Calculated properties

At the DFT-r2SCAN level, orthorhombic SmIrIn₂ [Cmcm] shows a mean Bader basin volume (Sm) of 19.6 Å³, a mean Bader basin volume (Ir) of 25.9 Å³ and a mean Bader basin volume (In) of 22.0 Å³.
At the DFT-r2SCAN level, Ag3Au2In2 [C2/m] shows a mean Bader basin volume (Ag) of 17.3 Å³, a mean Bader basin volume (Au) of 21.8 Å³ and a mean Bader basin volume (In) of 17.9 Å³.
According to DFT-r2SCAN, rhombohedral ScHf₂Zr₄ [R-3m] has a mean Bader basin volume (Sc) of 15.9 Å³, a mean Bader basin volume (Hf) of 23.9 Å³ and a mean Bader basin volume (Zr) of 24.6 Å³.
According to r²SCAN+U, monoclinic CeYbSi₂O₇ [C2] has a mean Bader basin volume (Ce) of 17.9 Å³, a mean Bader basin volume (Yb) of 13.3 Å³, a mean Bader basin volume (Si) of 2.8 Å³ and a mean Bader basin volume (O) of 15.8 Å³.